Computed values

DFT (r2SCAN) gives Rb4IrO4 [C2/m] (remark: doubtful) a hole mass (harmonic mean over directions) of 7.487 m_e. HSEsol gives a (001)-oriented surface of CaMn4Ge6 [I-42m] (13.1-Å-thick slab) a theoretical band gap of 0.0 eV. r2SCAN+D3(BJ) gives a 2D sheet of ZrSnS4 [C2/c] (1L) a mean electron mass of 0.53 m_e. DFT (r2SCAN) predicts that bismuth substituting for germanium (Bi_Ge) (site 2 of 3) in Ge2Si [C222_1] (1 in every 32 substituted) has a lattice constant a of 8.346 Å, a lattice constant b of 8.358 Å, a lattice constant c of 6.967 Å, a mean distance from the doped site to its 4 nearest neighbours of 2.723 Å and a change in volume per atom of 1.535 %. Experiment gives UB12 (Fm-3m) a formation enthalpy of -433.2 kJ/mol (298 K). rVV10 gives UB12 [Fm-3m] (remark: doubtful: it includes the strain energy of another functional's geometry) an energy of formation of -0.3 eV/atom. DFT-LDA predicts that MgZnHf2N4 [C2] (remark: doubtful: it includes the strain energy of another functional's geometry) has an energy of mixing from ZnHfN2 and MgHfN2 in the I-42d structure of 1.913 meV/atom. DFT (r2SCAN) gives a neutral cadmium vacancy defect (Vac_Cd) in Sr2CdO3 [Imm2] (supercell of 30 atoms) a net spin moment of the cell of 2 μB and a largest spin moment on one atom of 0.244 μB. DFT (PBEsol) gives Sc4Rh2NiGa [R-3m] a bulk modulus of 125 GPa. hybrid DFT (HSE06) gives a (001)-oriented surface of monoclinic NiTi (4.6-Å-thick slab) a work function of 3.9 eV. DFT (r2SCAN) gives YAlO3 [Pmc21] (remark: doubtful) a mean electron mass of 0.89 m_e. DFT (r2SCAN) predicts that Sr2Ru3O8 [C2/m] has a volume of 14 Å³/atom. r2SCAN+SOC gives a neutral carbon interstitial defect (C_i) in Ta6AlGe [Pm-3] (supercell of 32 atoms) a density of states within about 0.4 eV of the Fermi level of 0.859 states/eV per atom. hybrid DFT (HSE06) gives a (100)-oriented surface of La2NiAl4Ge2 [I4/mmm] (6.3-Å-thick slab) (remark: doubtful: it includes the strain energy of another functional's geometry) a surface energy of 1.1 J/m2. PET-OMat-S (machine-learned potential) gives a neutral lanthanum vacancy defect (Vac_La) in LaNbO4 [P2/c] (24 atoms per supercell, pure elements as reference) a defect formation energy of 13.6 eV. DFT (r2SCAN) gives a (100)-oriented surface of BaPt4Si4 [I4/m] (16.9-Å-thick slab) a work function of 4.2 eV. DFT (r2SCAN) gives a (11-20)-oriented surface of NiAs-type NbS (9.8-Å-thick slab) a work function of 3.9 eV. hybrid DFT (HSE06) gives cadmium substituting for indium (Cd_In) in rock salt InN (1 in every 16 substituted) a substitution energy of 2.0 eV. HISS predicts that a (11-20)-oriented surface of AuCoO2 [R-3m] (10.0-Å-thick slab) has a largest spin moment on one atom of 2.987 μB. DFT (r2SCAN) predicts that lanthanum substituting for scandium (La_Sc) in Sc3RhGa3Si2 [P31m] (1 in every 9 substituted) has a lattice constant a of 6.636 Å, a lattice constant c of 4.083 Å, a mean distance from the doped site to its 15 nearest neighbours of 3.175 Å and a change in volume per atom of 3.550 %. PET-MAD-S 1.6 (machine-learned potential) predicts that palladium substituting for gold (Pd_Au) (5-fold site) in La2Au3AgSi4 [P-4m2] (1 in every 12 substituted) has a substitution energy of -0.9 eV. DFT-LDA predicts that a (11-20)-oriented surface of Cd4HgSTe4 [R3m] (9.0-Å-thick slab) has a theoretical smallest direct gap of 1.078 eV. optB88-vdW predicts that a (010)-oriented surface of Cd5S3Se2 [Cm] (4.2-Å-thick slab) has an electron affinity of 3.7 eV. DFT (PBEsol) gives PdPtNi2Ge2 [P4mm] a density of states within about 0.4 eV of the Fermi level of 0.244 states/eV per atom. hybrid DFT (HSE06) gives a neutral copper vacancy defect (Vac_Cu) (6-fold site) in Cu5Sn [F-43m] (24-atom simulation cell, Cu-rich chemical potentials) (remark: doubtful: it includes the strain energy of another functional's geometry) a defect formation energy of 0.5 eV. BEEF-vdW predicts that hafnium substituting for niobium (Hf_Nb) in LaNb2Fe9 [C2/m] (1 in every 6 substituted) has a density of states within about 0.4 eV of the Fermi level of 1.082 states/eV per atom, a spin polarisation near the Fermi level of -18.11 %, a net spin moment of the cell of 43.81 μB and a largest spin moment on one atom of 2.221 μB. HSEsol gives gold substituting for nickel (Au_Ni) in NbNi2Al [P4/mmm] (dopant: Au, 5%) a density of states within about 0.4 eV of the Fermi level of 0.480 states/eV per atom. DFT (r2SCAN) gives the (010) surface of Sc5Bi [Cmmm] (13.9 Å film) a mean distance to the nearest neighbour of 3.175 Å, a distance between the film's outermost nuclei of 11.95 Å and a shortest distance between two atoms of 3.155 Å. optPBE-vdW predicts that a (0001) film of Y4Ru2Ag (about 8 Å thick (on the ordered crystal's own axes), with La for the outermost Y) has a density of states within about 0.2 eV of the Fermi level of 0.557 states/eV per atom. DFT (r2SCAN) predicts that a (110)-oriented surface of NbAu2Ag [P4/mmm] (8.1-Å-thick slab) has a density of states within about 0.2 eV of the Fermi level of 0.831 states/eV per atom. hybrid DFT (HSE06) gives a neutral aluminum vacancy defect (Vac_Al) in Cu4Al3 [R-3] (28-atom simulation cell, Cu-rich chemical potentials) (remark: doubtful: it includes the strain energy of another functional's geometry) a defect formation energy of 0.0 eV. PBEsol+U predicts that nitrogen substituting for oxygen (N_O) (4-fold site) in BaTiAs2O8 [P-3] (1 in every 24 substituted) has a net spin moment of the cell of 1 μB and a largest spin moment on one atom of 0.725 μB. DFT (r2SCAN) gives a neutral lithium interstitial defect (Li_i) in Ba4Bi2O [P2_1/m] (28 atoms per supercell, pure elements as reference) (remark: doubtful) a defect formation energy of 0.6 eV.